DFT results

| Crystal | Space group | Theory | Computed band gap [eV] |
|---|---|---|---|
| tetragonal FeCoPd$_2$P$_2$ | P$\bar{4}$m2, No. 115 | GGA-PBEsol | 0.00 |